Calculations on Sc<sub>6</sub>RuSb<sub>2</sub> (P-62m, #189) with PBE yield a ħω_p (minimum over directions) of 2.01 eV, a highest Drude plasma frequency along any direction of 2.30 eV, a r.m.s. velocity on the Fermi surface of 1.87 10⁵ m/s, a resistivity × mean free path (ρλ) of 21.9 10⁻¹⁶ Ω m², a product of bulk resistivity and mean free path along the most favourable axis of 18.0 10⁻¹⁶ Ω m² and a ρλ along the worst axis of 24.6 10⁻¹⁶ Ω m².
With r2SCAN+rVV10, we obtain for CsCaSb (P4/nmm, #129) a calculated electronic band gap of 2.03 eV.
With r2SCAN, we obtain for SnSbTe (P-3m1) a spectral width of the hyperbolic region of 0.00 eV, a chroma of 3, a perceptual lightness L* of 80, an a* (CIE 1976 L*a*b*) of 2, a CIELAB yellow-blue coordinate b* of -2 and a planar-surface α<sub>s</sub> of 42 %.
With r2SCAN, we obtain for ZnSiSbAs (Cc, #9) a lightest principal electron mass of 0.21 m₀, an effective electron mass m<sub>n</sub>* in the direction of largest mass of 0.25 m₀, an electron DOS mass of 0.85 m₀, a CB to CB+1 separation ΔE at the CBM k-point of 0.00 eV, a smallest splitting between the lowest and next conduction bands near the conduction band minimum of 0.00 eV and an energy of the lowest opposite-spin conduction state above the conduction band minimum of 0.00 eV.
Calculations on Cs<sub>2</sub>AuScI<sub>6</sub> (P4/mmm, #123) with rev-vdW-DF2 yield a cell volume per atom of 40.6 Å³/atom.
With r2SCAN, we obtain for BaMg<sub>2</sub>Se<sub>2</sub>S (Cmc2<sub>1</sub>, #36) (remark: without LO-TO splitting) a highest optical phonon frequency at Γ of 342 1/cm.
Calculations on hexagonal ZrRuAs with r2SCAN yield a smallest principal value of the phonon-limited resistivity tensor at 300 K of 106.53 micro-ohm cm.
With r2SCAN+rVV10, we obtain for B2 YbAu a mass per unit volume of 13.91 g/cm3, an energy relative to competing phases of 10 meV/atom, an energy of cohesion of 3.95 eV per atom and a density of states at the Fermi level of 0.99 per eV per atom.
Calculations on CuAlTe<sub>2</sub> (I-42d, #122) with HSE06 yield a calculated min. direct gap of 2.22 eV, a mass per unit volume of 5.19 g/cm3 and an energy relative to competing phases of -72 meV/atom. In experiments on CuAlTe2 (I-42d), the band gap is 2.06 eV (chalcopyrite, 300 K) and the density is 5.5 g/cm³ (chalcopyrite).
With r2SCAN, we obtain for Ho<sub>2</sub>ZnTiO<sub>6</sub> (P2<sub>1</sub>/c, #14) an electronic part of the relative permittivity (ε<sub>el</sub>) of 4.85, a min ω<sub>opt</sub>(Γ) of 74 1/cm, a maximum zone-center phonon frequency with LO-TO splitting of 696 1/cm and a mean polar phonon frequency of 202 1/cm.
Calculations on NdRuSi<sub>3</sub> (I4mm, #107) with r2SCAN yield a formation energy per atom of -0.71 eV per atom.
With HSE06, we obtain for Cs2NaSbF6 (Fm-3m) a calculated min. direct gap of 5.68 eV.